Computed values

With r²SCAN, we obtain for CaMn$_{5}$O$_{8}$ (C2) a net magnetization of 0.36 μB/atom.